{"compound": "amorphous HfO2 on amorphous SiO2", "system": "O atom (bonded to 1 Si at 1.61 Å and 1 Hf at 1.94 Å with an angle of 135°; 2.8 Å from the defect's centre; 0.4 Å into the amorphous SiO2 from the interface) at an O vacancy (charge 0; 0.3 Å into the amorphous HfO2 from the interface) in a stack", "method": "r²SCAN ΔSCF on HSE06 geometries", "remark": "atoms' shifts narrowly missed their lab check; one small model of the interface", "EB(O 1s, with defect) − EB(O 1s, same atom without defect) [eV]": -0.17}
{"compound": "the gas-phase dissociative ionization e⁻ + Ru(CO)(PMe3) → Ru(PMe3)⁺ + CO + 2 e⁻", "method": "PBE0-D3(BJ)//ωB97X-D3(BJ)", "remark": "not checked against measurements; a ground state's spin is unsure", "thermodynamic energy threshold E_thr at 0 K [eV]": 7.89}
{"compound": "Si(OH)₃–OSiH₃ + H2O (aqueous Si–O cleavage assisted by HF, SiO₂ cluster model)", "system": "3 further explicit waters, etchant at 1 mol/L, associative path", "method": "ωB97M-V/C-PCM//B3LYP-D4", "remark": "this method missed its lab check", "ΔG‡ at 25 °C (maximum rise in G from the reactants or any prior minimum) [kJ mol⁻¹]": 96.5, "log10 of the reaction rate per bond in 1/s from the Eyring equation at 25 °C with 1 M etchant": -4.1}
{"compound": "baddeleyite-type HfO₂", "system": "Hf-site Cu (CuHf), net spin 2 μB at charge -1 and 1 μB at charge -2, in a metastable form at charge -2", "method": "r2SCAN meta-GGA", "remark": "the spin is unsure; the host also self-traps holes; such barriers missed their lab check, and real ones can be far lower", "non-radiative hole-capture barrier by Marcus theory, starting from charge state -2 [eV]": 0.15}
{"compound": "WO3", "space_group": "P21/c", "system": "Nb on W's site, with the pure elements as reservoirs", "method": "rev-vdW-DF2 with HSE06 band edges", "remark": "not checked against measurements", "defect formation enthalpy with the Fermi energy at midgap [eV]": -0.20, "stable charge state q at midgap EF [e]": -1}
{"compound": "SiBr3Cl adsorbed on Si-terminated C49-TiSi2(021) (axes a < c < b)", "method": "optB88-vdW//rev-vdW-DF2", "remark": "the same calculation in rev-vdW-DF2 missed its lab check", "adsorption energy (negative values indicate binding) [eV]": -0.55, "energy of formation from HCl(g), SiH₄(g), HBr(g) and H₂(g) [eV]": -3.68}
{"compound": "low-density non-crystalline InGaZnO₄ (mass density 5.24 g/cm³)", "system": "In atom (neighbours O at 2.04, 2.17, 2.20 and 2.42 Å; H at 1.79 Å; nearest metal Zn at 3.03 Å; 1.79 Å from the defect) at interstitial H (charge -1; as H on metal; nearest metals In at 1.8 Å, In at 2.8 Å, Ga at 3.0 Å, Zn at 3.2 Å and In at 3.3 Å)", "method": "r2SCAN meta-GGA", "remark": "not checked against measurements; a learned potential made the glass; usually not the lowest form at this charge; includes a lasting rearrangement of the glass; without the cell's charged background, about 0.2 eV higher per unit of positive charge; with the core hole its sign may differ", "In 1s XPS binding energy shift (initial-state approximation) referenced to the mean of all In sites in the defect-free film [eV]": -0.15, "defect-induced initial-state shift in the In 1s binding energy of the same atom [eV]": -0.50}
{"compound": "surface step CCHCHCHC(C)CHC* + O* → CCHC(C)CHCCHC* + OH* on the (10-11) face of ruthenium", "method": "rev-vdW-DF2", "remark": "this method missed its lab check", "energy barrier measured from the isolated adsorbed reactants [eV]": 1.42}
{"compound": "bixbyite In2O3", "space_group": "Ia-3", "system": "Mg on In's site next to a vacancy of O, charge +2, spin 1/2, on the In site with 6 O at a mean 2.19 Å, about C1 symmetry, nucleus: In with 5 O at 2.10 to 2.21 Å, 2.61 Å from the atom with the most spin", "method": "PBEsol on HSE06 geometries", "remark": "the isotropic part lacks core polarization", "¹¹⁵In isotropic hyperfine constant [MHz]": -95.8, "anisotropic ¹¹⁵In hyperfine interaction constant b (A∥ = a + 2b) [MHz]": 1.39}
{"compound": "elementary step cyclo[CH(SiI)CHCHCHCH]_ads → cyclo[CH(Si)CHCHCHCH]_ads + I_ads at the Si-terminated NbSi₂(10-12) surface", "method": "optB88-vdW//rev-vdW-DF2", "remark": "not checked against measurements", "surface reaction energy ΔE, each adsorbate in its own cell [eV]": -0.74}
{"compound": "α-cristobalite SiO₂ cut along the (101) plane and hydroxylated to 4.9 Q³ Si–OH groups per nm²", "system": "etch step (*O)2HfF2 + HCl(g) → (*O)HfClF2···*OH (HCl adding across the Hf-O back bond; once the site has reacted with 1 HF; Hf in place of the reacting Si atom; the site also has a dative bond to *OH), 1.63 nm² cell", "method": "RPBE//r²SCAN+rVV10", "remark": "r2SCAN+rVV10 missed its lab check on barriers", "activation energy from the adsorbed state [eV]": 0.22, "ΔE‡ measured from the separated reactants [eV]": 0.26, "activation energy of the reverse reaction [eV]": 0.32, "overall energy barrier (largest rise from any state to a later one) [eV]": 0.26}
{"compound": "surface step CCHCHCHCC* + O* → CCCHCHCC* + OH* on the (321) face of molybdenum", "method": "rev-vdW-DF2", "length of the breaking C-H bond in the transition state [Å]": 1.60, "H-O separation at the saddle point for the nascent bond [Å]": 1.14, "rigid-slab imaginary frequency at the first-order saddle point, given as a positive number [1/cm]": 1029, "net atomic Bader charges summed over the adsorbate in the transition state [e]": -3.52, "zero-point vibrational energy correction to the forward reaction barrier [eV]": -0.15}
{"compound": "In-Ga-O in the amorphous phase (In:Ga at. ratio 3:1)", "system": "O atom (bonded to 2 In and 1 Ga; to 3 In without the defect; 3.22 Å from the defect) at an O vacancy holding one H (charge -1; as H on metal; the missing O was bonded to 3 In and 1 Ga; nearest metals In at 2.0 Å, Ga at 2.1 Å, In at 2.5 Å, In at 3.3 Å and In at 3.6 Å)", "method": "LAK on r²SCAN geometries", "remark": "such values missed their lab check; a learned potential made the glass; it may ionize in a larger cell; metals trap two of the electrons, and in HSE06 such forms are almost never as stable as charge +1; includes a lasting rearrangement of the glass", "oxygen-17 quadrupolar coupling C_Q [MHz]": 4.11}
{"compound": "amorphous In-Ga-Zn oxide (In:Ga:Zn = 2:1:2)", "system": "O atom (bonded to 1 In, 1 Ga and 2 Zn at 1.82 to 2.33 Å), defect-free, quenched sample 4", "method": "r2SCAN meta-GGA", "remark": "such values missed their lab check; a learned potential made the glass", "oxygen-17 quadrupolar coupling C_Q [MHz]": 3.52, "electric field gradient asymmetry parameter": 0.81}
{"compound": "the reaction Ru(C6H6)(chd)* → Ru(cyclo[CCHCHCHCHCH])(chd)* + H* on Al-terminated RuAl(100)", "system": "chd: 1,3-cyclohexadiene", "method": "harmonic transition-state theory on RPBE//rev-vdW-DF2", "remark": "the barrier may be too low, as DFT didn't follow the whole path", "log10 of the reverse rate constant in s⁻¹ at 300 °C, per site at unit coverages": -8.8, "base-10 logarithm of the reactive sticking coefficient at 300 °C": -16.6}
{"compound": "electron ionization of gaseous LaCl with loss of a neutral chlorine atom to leave La⁺ + 2e⁻", "method": "CCSD(T)//ωB97X-D3(BJ)", "remark": "not checked against measurements; a ground state's spin is unsure; an atom's spin-orbit lowering may be too small", "thermodynamic energy threshold E_thr at 0 K [eV]": 10.67}
{"compound": "Ir(111) (clean surface)", "system": "C atom (bonded to 2 F and C, and to Ir of the surface; one of 2 alike) of intact adsorbed hexafluorobutadiene, coverage 0.98 per nm²", "method": "r²SCAN ΔSCF on r²SCAN+rVV10 geometries", "remark": "not checked against measurements", "EB(C 1s) + Φ(adsorbate-free surface) − EB(C 1s, C bonded to 2 F and C in C₄F₆ gas) [eV]": -3.35, "initial-state part of the C 1s XPS chemical shift relative to carbon with 2 F and one C as bonded neighbors in C₄F₆ vapor (work function of the surface before adsorption added) [eV]": -0.42, "final-state relaxation component of the C 1s chemical shift referenced to C bonded to 2 F and C in the free C₄F₆ molecule after adding the work function of the surface without the adsorbate [eV]": -2.93}
{"compound": "Σ73 (661)[1-10] symmetric tilt grain boundary in fcc Al", "method": "PBEsol + Landauer transport", "remark": "the same calculation in r2SCAN missed its lab check", "specific resistance (resistance × area) [fΩ m²]": 0.251, "average probability of electron reflection [%]": 26.7, "G/A (Landauer) [×10¹⁵ S/m²]": 1.064}
{"compound": "amorphous oxide with a metal composition of In:Ga:Zn = 1:3:2", "system": "Ga atom (bonded to 5 O; 3.74 Å from the defect) at an O vacancy (charge +2; the missing O was bonded to 2 In, 1 Ga and 1 Zn; nearest metals In at 2.1 Å, Ga at 2.2 Å, Zn at 2.5 Å, Zn at 3.6 Å and In at 3.6 Å)", "method": "LAK on r²SCAN geometries", "remark": "such values missed their lab check; a learned potential made the glass; the sign means little, as η is near 1", "⁷¹Ga quadrupole coupling constant (C_Q) [MHz]": -16.3}
{"compound": "rutile TiO₂", "system": "Al interstitial defect (Alᵢ), with the pure elements as reservoirs", "method": "r²SCAN with HSE06 band edges", "remark": "a lower state may be missing; not checked against measurements", "defect formation enthalpy with the Fermi energy at midgap [eV]": -5.76, "stable charge state q at midgap EF [e]": 3}
{"compound": "one Pt atom on suspended monolayer 1H-MoS₂ where the two S atoms of one column are both exchanged for O", "method": "HSE06+rVV10 on r²SCAN+rVV10 geometries", "remark": "the same calculation in r2SCAN+rVV10 missed its lab check", "ETS − E_free atom for penetration through the sheet [eV]": 0.65, "transition-state energy of through-layer migration, adatom on the pristine layer as reference [eV]": 3.53}
{"compound": "w-AlN:In with In at 16.7% of cation sites, filling adjacent (0001) cation layers successively", "system": "stress-free, Al40In8N48 cell", "method": "r²SCAN+rVV10", "remark": "this method missed its lab check", "electromechanical coupling coefficient k_t² [%]": 5.1}
{"compound": "the reaction cyclo[C(CH)CHCHCHCH]* → CHCHCHCHCCH* on Si-terminated PtSi(011) (axes b < a < c)", "method": "rev-vdW-DF2", "remark": "not checked against measurements", "surface reaction energy ΔE, each adsorbate in its own cell [eV]": 0.41}
{"compound": "In-Zn-O in the amorphous phase (In:Zn at. ratio 1:3)", "system": "In atom (bonded to 6 O; 3.77 Å from the defect) at an O vacancy (charge 0; the missing O was bonded to 1 In and 3 Zn; nearest metals Zn at 1.7 Å, In at 1.9 Å, Zn at 2.1 Å, Zn at 2.4 Å and Zn at 3.2 Å)", "method": "r2SCAN meta-GGA", "remark": "not checked against measurements; a learned potential made the glass; it may ionize in a larger cell; with the core hole its sign may differ", "In 1s XPS binding energy shift (initial-state approximation) referenced to the mean of all In sites in the defect-free film [eV]": -0.21, "defect-induced initial-state shift in the In 1s binding energy of the same atom [eV]": -0.03}
{"compound": "anatase polymorph of TiO₂ with 1 O-site vacancy and substitution of 2 Ti by Ga per 12 formula units", "system": "lowest arrangement found, stress-free, space group C2/m, the ideal anatase cell's axes a ≤ b", "method": "DFT-LDA", "remark": "the same calculation in PBEsol on the r2SCAN+rVV10 structure missed its lab check", "electronic contribution to the permittivity along a": 6.10, "electronic dielectric constant ε∞ along b": 5.68, "c-axis electronic dielectric constant": 5.73}
{"compound": "Al₃Os₂", "space_group": "No. 139", "system": "off-center N_Al, the 4e Al site", "method": "LAK + defect scattering theory", "remark": "not checked against measurements; spin-orbit coupling would change it; another form has nearly the same energy", "Tr(Δρ0)/(3c) (c → 0) [μΩ cm per at.%]": 36.4}
{"compound": "gaseous HCHO⁺", "system": "doublet, cation of: formaldehyde", "method": "ωB97X-D3(BJ)", "distance between C and O [Å]": 1.190, "distance from central C to ligand H [Å]": 1.118, "bond angle ∠(H–C–H) [°]": 121, "angle H-C-O [°]": 120}
{"compound": "ligand-exchange equilibrium [TeF(OH)₃(H₂O)] + HF ⇌ [TeF₂(OH)₂(H₂O)] + H₂O in water", "method": "PBE0-D3(BJ)/SMD//B3LYP-D4 with 12 explicit outer waters", "remark": "not checked against measurements, and ωB97M-V/SMD's mean absolute error on binding constants is 1.8 log units", "common logarithm of the reaction equilibrium constant at 25 °C": 3.8}
{"compound": "C15 Ir₂Y", "space_group": "No. 227", "system": "r2SCAN structure", "method": "DFT (PBEsol)", "Fermi velocity averaged over the Fermi surface [×10⁵ m/s]": 3.15}
{"compound": "the reaction cyclo[CH(O)CHCH2CH2CHCH]* → cyclo[CH(O)CHCH2CHCHCH]* + H* on Rh(211)", "method": "optB88-vdW//rev-vdW-DF2", "remark": "the same calculation in rev-vdW-DF2 missed its lab check", "forward barrier Ea,fwd, referenced to the adsorbed reactant [eV]": 0.37}
{"compound": "H-terminated Si(111) with one H per top-layer Si atom", "system": "etch step (*Si)SiF3 + H2O(g) → *SiH + SiF3(OH)(g) (H2O breaking the last Si-Si back bond; once the site has reacted with 2 HF), 1.15 nm² cell", "method": "rev-vdW-DF2//r²SCAN+rVV10", "remark": "r2SCAN+rVV10 missed its lab check on barriers; a lower path may exist", "activation energy from the adsorbed state [eV]": 1.57, "energy of the TS referenced to the separated reactants [eV]": 1.37, "reverse reaction barrier with the products still adsorbed [eV]": 2.96}
{"compound": "AlTiN₂", "space_group": "No. 141", "system": "diffusion of N-site Mn via N vacancies, an ordered alloy", "method": "PBEsol on r²SCAN geometries", "remark": "the same calculation in r2SCAN missed its lab check; a lower path may be missing", "extrinsic diffusion activation energy (fixed vacancy concentration) [eV]": 2.38}